Simulation summary

ordered In₀.₅GaAl₀.₅O₃(001) surface (C2/c), 10.4 Å film / r²SCAN+rVV10 / ionisation energy 6.92 eV